DFT results

Formula & Space group & Method & Result \\
\hline
Li4P2O8·4H2O & P21/c & DFT (r2SCAN) & linear pressure coefficient of Eg 49.2 meV/GPa; computed volumetric deformation potential of the energy gap -2.01 eV; computed slope of the minimum direct gap vs. ln(V/V0) -2.21 eV; incompressibility K 40.9 GPa \\
In2MgSn & P4/mmm & DFT (r2SCAN) & plasma frequency 8.92 eV; Fermi velocity vF (rms) 13.2 ×10⁵ m/s; ρλ 8.61 ×10⁻¹⁶ Ω m²; smallest principal plasma frequency 8.72 eV; maximum plasma energy ħω_p 9.31 eV; best-axis ρλ 8.12 ×10⁻¹⁶ Ω m² \\